Computed values

compound	symmetry	case	functional	average nearest-neighbor distance [Å]	z_max − z_min of the atomic positions [Å]	average spacing between adjacent layers [Å]
TiSnSe4	P2/c	sheet, 2 layers	HSE06+D3	2.566	9.372	6.307